Computed values

Q: What does HSE06 hybrid DFT give for C on O's site next to Sr on Zr's site in monoclinic ZrO2 in P21/c (in its lowest form at each charge) (remark: the supercell may bias an open shell's anisotropy; its two charges lie on unlike sites or axes; not checked against measurements)?
A: The CTL (0/-1) referenced to the valence band edge, cell volume changed hydrostatically by -1.5% is 3.417 eV, the CTL (0/-1) referenced to the valence band edge, cell volume changed hydrostatically by +1.5% is 3.328 eV, the (0/-1) charge transition level above the VBM at -2% biaxial strain in the (001) plane is 3.879 eV, the ε(0/-1) − E_VBM under [100] uniaxial stress at -1% strain is 3.465 eV and the ε(0/-1) − E_VBM under [100] uniaxial stress at +1% strain is 3.225 eV.

Task: estimate the r2SCAN on HSE06 geometries result for Ru on Sn's site in rutile SnO2 in P42/mnm (charge +1, spin 3/2, about D2h symmetry).
Answer: net spin magnetization summed over all O sites 0.90 electrons, net spin magnetization summed over all Ru sites 2.06 electrons and net spin magnetization summed over all Sn sites 0.04 electrons

Task: estimate the HSE06 hybrid DFT result for a complex of substitutional fluorine on the oxygen site and substitutional fluorine on the oxygen site in rutile (titanium dioxide) (defect charge +1, electron spin 1/2, point symmetry ~C1) (remark: this charge is never the stable one).
Answer: net spin magnetization summed over all F sites 0.00 electrons, net spin magnetization summed over all O sites 0.04 electrons and net spin magnetization summed over all Ti sites 0.96 electrons

Q: What does HSE06+D3(BJ)//r2SCAN+rVV10 give for a supported Nb_4 cluster on bare m-HfO2(-111) (adsorbed without reacting with the surface) (remark: the same calculation in r2SCAN+rVV10 missed its lab check)?
A: The ΔE(upright or heaped − flat-lying) is 0.38 eV.

Q: What does HSE06 band edges on the r2SCAN+rVV10 line-up give for a shorted capacitor of polar (Pca21) Hf0.5Zr0.5O2 (111) between Ru(0001) electrodes (6 cation planes thick, ordered alloy, hcp Ru strained to fit the film, abrupt single-domain model, polarization counted from cubic fluorite, with Sr in place of all the outermost cations and 1 O removed for each outermost cation at its top interface, polarized toward the top interface) (remark: this method missed its lab check; rough, as the potential in the film isn't linear)?
A: The electron injection barrier at the electrode from which the polarization points away is 2.07 eV, the electron Schottky barrier height with polarization pointing toward the interface is 3.09 eV, the φ_Bp at the interface where P points from the electrode into the film is 3.75 eV and the p-type Schottky barrier with polarisation pointing towards the interface is 2.73 eV.

Task: estimate the transition-state theory on r2SCAN+rVV10 result for the etch step (*O)SiF3 + FNO(g) → *ONO + SiF4(g) (FNO breaking the last Si-O back bond; once the site has reacted with 2 HF) on amorphous SiO2 with 4.1 F per nm² (at the Si that starts bonded to F at 1.56, F at 1.57, F at 1.57 and O at 1.60 Å, whose 1.60 Å bond breaks, 1.45 nm² cell) (remark: this method missed its lab check on barriers; a lower path may exist; one patch of a glass that a learned potential made; one site of one small amorphous model; the products lie above the transition state; the surface is metastable, as it has a lower form).
Answer: log10(r/s⁻¹) for barrier crossing per vacant site from the gas at 1 Torr and 25 °C -2.1, log10(r/s⁻¹) for barrier crossing per vacant site from the gas at 1 Torr and 250 °C -1.1, log10(r/s⁻¹) for barrier crossing per vacant site from the gas at 1 Torr and 600 °C -0.4, log₁₀[k(25 °C)/s⁻¹] for reaction from the adsorbed complex 2.4, log₁₀[k(250 °C)/s⁻¹] for reaction from the adsorbed complex 5.8 and log₁₀[k(600 °C)/s⁻¹] for reaction from the adsorbed complex 7.6

Task: estimate the HSE06 hybrid DFT result for a complex of an interstitial copper atom and substitutional carbon on the oxygen site in α-alumina in #167 (lowest-energy configuration for each charge state) (remark: the supercell may bias an open shell's anisotropy; not checked against measurements).
Answer: minimum principal component of the elastic dipole tensor for q = 0 (positive = expansive) 19.1 eV, middle principal value of the elastic dipole tensor P_ij at q = 0 (positive = expands the crystal) 22.9 eV and elastic dipole tensor, max. principal value (q = 0, > 0 for expansion) 33.6 eV

Task: estimate the r2SCAN+rVV10 result for polar orthorhombic (Pca21) HfO2 with La on 6.25% of the cation sites and compensating vacancies on 1.56% of the O sites ((001) film at -1% biaxial strain, one quasi-random Hf30La2O63 cell, uniform polarization reversal with the polar and spacer layers swapping roles) (remark: not checked against measurements).
Answer: energy barrier to polarisation reversal, ΔE_b 78.3 meV per formula unit, end-point energy difference of the switching path (final minus initial) at fixed dopant arrangement 37.2 meV per formula unit and spontaneous polarisation along c, taken as half the switched charge 51.9 μC/cm²

Task: estimate the r2SCAN meta-GGA result for Sb solute in WSi2 (tungsten disilicide) in #139 (rich limits from the elemental reference phases or the onset of spontaneous vacancy formation, neglecting secondary compound phases) (remark: not checked against measurements; may not be converged with the cell's size; this route is in doubt).
Answer: Q_int (equilibrium, W-rich, from the most stable site) 9.71 eV and Q_int (equilibrium, Si-rich, from the most stable site) 9.25 eV

Q: What does HSE06 on r2SCAN geometries give for InAlP2 (P-4m2) with Si on 6.25% of the P sites (1.4×10²¹ cm⁻³) (ordered alloy, periodic array of neutral dopants, at the undoped r2SCAN lattice, no spin-orbit coupling) (remark: not checked against measurements; its carriers are neither clearly free nor bound; the valence band edge is ill-defined)?
A: The calculated average position of the spin-minority impurity-derived gap band with respect to the valence band top is 0.44 eV, the calculated E_bottom(in-gap impurity band, minority spin) − E_VBM is 0.33 eV, the calculated energy from the top of the valence band to the top of the minority-spin impurity band within the bandgap is 0.81 eV, the occupancy of the minority-spin in-gap impurity band is 0.0 %, the in-gap IB weight on Si (minority spin, ↓) is 20 % and the combined contribution of the sites adjacent to the Si dopant to the spin-minority defect band in the gap is 29 %.

Task: estimate the ωB97M-V//r2SCAN+rVV10 result for the etch step CF4(g) → CF3 (on 1 O and 1 Sr) + F (on 4 Sr and 1 Ti), with the surface's Ti-O, Sr-O and Sr-O parted (CF4 breaking its C-F bond) on tetragonal SrTiO3(001) exposing a bare SrO surface plane (in-plane supercell area: 1.21 nm2) (remark: not checked against measurements).
Answer: adsorption energy before reaction (negative if bound) -0.29 eV and product energy with respect to the separated reactants -3.35 eV

Task: estimate the DD-r2SCAN result for Sn on Ga's site next to interstitial F in wurtzite GaN in P63mc (in its lowest form at each charge) (remark: not checked against measurements).
Answer: lowest eigenvalue of the elastic dipole tensor in charge state +1, with the Fermi level at the VBM (positive for lattice expansion) 18.6 eV, intermediate principal value of the elastic dipole tensor (positive = expansive) for charge state +1, Fermi level at the VBM 21.1 eV and highest elastic dipole principal value for the defect with charge +1, Fermi level at the top of the valence band (expansion positive) 26.4 eV

Task: estimate the r2SCAN meta-GGA result for a Zn atom (bonded to 4 O at 1.88 to 2.16 Å) in amorphous phase of In-Ga-Zn-O with 3:2:1 cation stoichiometry (non-defective cell, melt-quench realization 4) (remark: such values missed their lab check; a learned potential made the glass).
Answer: ⁶⁷Zn quadrupole coupling C_Q (eQV_zz/h) 30.9 MHz and η (EFG) 0.53

Q: What does HSE06 hybrid DFT give for an O vacancy near the interface of amorphous Al2O3 on ZnO(11-20) (3.9 Å into the ZnO from interface 2, at a site bonded to 4 Zn) (remark: one site in one model)?
A: The total spin magnetisation in charge state 0 is 0.00 μ_B and the shortest Zn···Zn separation across the vacancy, charge state 0 is 2.83 angstrom.

Q: What does HSE06 on r2SCAN geometries give for an In atom (bonded to 5 O; 2.69 Å from the defect) at interstitial H (charge +1; as a hydroxyl; nearest metals In at 2.6 Å, In at 2.7 Å, In at 2.8 Å, Zn at 3.0 Å and In at 3.1 Å) in amorphous InZnO_x (In/Zn = 1/1) (remark: such values missed their lab check, which had only other elements; a learned potential made the glass)?
A: The ¹¹⁵In NMR quadrupolar coupling parameter C_Q is -224 MHz.

Task: estimate the ωB97M-V/C-PCM//B3LYP-D4 result for the breaking of Si-C in SiH-CH2 at a Si4(CH2)6 cage corner, with H on all other corners, by HF2⁻ in water, as a cluster model of SiC (direct mechanism with no adduct intermediate, 3 additional explicit waters, etchant concentration 1 mol/L) (remark: this method missed its lab check).
Answer: relative Gibbs energy of the pre-reactive complex (25 °C, separated reactants as zero) 35.3 kJ mol⁻¹, ΔG(TS) relative to separated reactants (Si–F formation, Si–C scission, H transfer, 25 °C) 169.9 kJ mol⁻¹ and relative Gibbs energy of the post-reaction complex (25 °C, separated reactants as zero) -37.6 kJ mol⁻¹